## a-SiO2 with an OH site density of 4.1 sites/nm², tris(dimethylamino)silane adsorbed on a full inhibitor layer of (dimethylamino)trimethylsilane (bound by SiMe3(NMe2) + H* → SiC3H9* + C2H7N; 2.8 per nm²), less one molecule per cell,, A = 1.45 nm² per cell
transition-state theory on ωB97M-V//r²SCAN+rVV10 results
remark: not checked against measurements; one patch of a glass that a learned potential made; the slab has a lower form; with estimated vibrations
Arrhenius desorption activation energy of the intact molecule at 250 °C: 0.69 eV
log10 k_des (k_des in s⁻¹) for desorption of the intact molecule at 150 °C: 10.1
log10 k_des (k_des in s⁻¹) for desorption of the intact molecule at 250 °C: 11.7
log10 k_des (k_des in s⁻¹) for desorption of the intact molecule at 350 °C: 12.7

## GaN (0001) face bearing H2O on one in four first-layer Ga atoms and OH on all the others, once it has adsorbed 3.8 HF/nm², removal of one surface atom as NH3(g), surface area of 1.05 nm² per cell
HSE06//r²SCAN+rVV10 results
remark: not checked against measurements; a rebuilt layer, which a real surface needn't reach; an upper bound; the polar slab has an unscreened field; the starting surface has a lower form
removal energy at the easiest site found, with any ligands taken from the surface: 1.44 eV

## amorphous Al2O3 with 7.2 OH per nm², intact adsorbed Si2Cl6, coverage 0.90 per nm²
r²SCAN on r²SCAN+rVV10 geometries results
remark: one small patch, and a learned potential made the glass; the surface is metastable, as it has a lower form; a bond of the surface opens
vacuum level with the adsorbate relative to that of the adsorbate-free surface: 0.85 eV

## the gas-phase dissociative electron attachment e⁻ + PCl2(NHMe) → PCl(NHMe) + Cl⁻
r²SCAN-D4//ωB97X-D3(BJ) results
remark: not checked against measurements
thermochemical threshold at 0 K: -0.11 eV